We ran transition-state theory on ωB97M-V//r²SCAN+rVV10 on the reaction O-H* + HfCl4 → O-HfCl3* + HCl on hydroxylated hexagonal La2O3(0001), with 10.0 OH per nm² (1.20 nm² cell, gas at 10 Pa) (remark: not checked against measurements; other bonds change too; the slab has a lower form; the surface has many forms, and lower ones may exist) and found that its Arrhenius-form activation energy for release of the gaseous product from the surface at 250 °C is 0.42 eV and its log10 of the first-order rate constant for desorption of the gaseous product in s⁻¹ at 250 °C is 11.3.
We ran transition-state theory on r²SCAN+rVV10 on the reaction Hf(NEtMe)4 → HfC12H32N4(H)* (in which the surface's O-H bond parts, with what it took from the surface in brackets; Hf(NEtMe)4 = tetrakis(ethylmethylamido)hafnium) at a full inhibitor layer of (dimethylamino)trimethylsilane (bound by SiMe3(NMe2) + H* → SiC3H9* + C2H7N; 2.5 per nm²) on a-HfO2 slab with 6.7 surface OH per nm² (1.19 nm² cell, gas at 10 Pa) (remark: not checked against measurements; an unconfirmed saddle; one patch of a glass that a learned potential made; with estimated vibrations) and found that its lg(rf / s⁻¹) per site, reverse reaction excluded, T = 250 °C is -1.5.
We ran transition-state theory on optB88-vdW//r²SCAN+rVV10 on HfCl4 adsorbed on a full inhibitor layer of aniline (bound by aniline → C6H6N* + ½ H2; 3.7 per nm²) on Cu (110), bare (1.08 nm² cell, gas at 10 Pa) (remark: not checked against measurements; with estimated vibrations) and found that its log10 θeq of the intact molecule at 250 °C, neglecting reactions is -7.4.
We ran HSE06-D3(BJ)//r²SCAN+rVV10 on the reaction MoOF3* + H2 → MoHOF2* + HF on native Mo oxide modelled as amorphous MoO3 at an OH density of 4.1 nm⁻², after the reaction O-H* + MoOF4 → O-MoOF3* + HF (1.46 nm² cell) (remark: not checked against measurements; one patch of a glass that a learned potential made; the precursor's own reaction is doubtful) and found that its overall energy change of reaction from isolated reactants to isolated products is 0.76 eV.
When methoxo(methyl)bis(methylcyclopentadienyl)hafnium adsorbed on amorphous SiO2 after drying, with exposed, strained Si and a free OH coverage of 1.4 per nm² (1.45 nm² cell) is calculated with HSE06-D3(BJ)//r²SCAN+rVV10 (remark: not checked against measurements; one patch of a glass that a learned potential made; the slab has a lower form), the molecular adsorption energy (negative if bound) is -2.24 eV.
We ran r²SCAN+rVV10 on tricarbonyl(trimethylenemethane)ruthenium adsorbed on a full inhibitor layer of pyridine (bound by pyridine → pyridine*; 1.9 per nm²), less one molecule per cell, on disordered RuO2 layer on Ru(0001), with 3.8 OH per nm² (a model of ruthenium's native oxide) (1.57 nm² cell) (remark: one patch of a glass that a learned potential made) and found that its nearest-neighbour distance from the molecule's Ru to surface O is 2.18 Å, its nearest-neighbour distance from the molecule's C to surface Ru is 2.13 Å, its z-position of the precursor Ru relative to the top heavy atom of the undisturbed layer is -2.6 Å and its net Bader charge of the adsorbed molecule is 0.50 e.
We ran r²SCAN+rVV10 on the reaction [C4H11O3Si]H* + Hf(NMe2)4 → [C4H11O3Si]Hf(NMe2)3* + HNMe2 (Hf(NMe2)4 = tetrakis(dimethylamido)hafnium) at a full inhibitor layer of butyltrihydroxysilane (bound by Si(nBu)(OH)3 → SiC4H11O3* + ½ H2; 5.1 per nm²) on Ru (0001), bare (1.57 nm² cell) (remark: not checked against measurements; an unconfirmed saddle) and found that its energy of the transition state with respect to the separated reactants is 0.94 eV and its activation energy Ea referenced to the adsorbed state is 1.62 eV.
When the reaction N-H* + HfCp(NMe2)3 → N-Hf(C5H5)(NMe2)2* + HNMe2 (HfCp(NMe2)3 = (cyclopentadienyl)tris(dimethylamido)hafnium) on a-Si3N4 surface bearing 4.3 NH2 groups and 4.3 NH groups per nm² (1.16 nm² cell) is calculated with rev-vdW-DF2//r²SCAN+rVV10 (remark: not checked against measurements; its edge-sharing tetrahedra may be unusually reactive; one patch of a glass that a learned potential made; the slab has a lower form), the reaction energy to the adsorbed products, relative to the separated reactants is -0.76 eV, the overall energy change of reaction from isolated reactants to isolated products is -0.72 eV and the reaction energy for desorption of the gaseous product is 0.04 eV.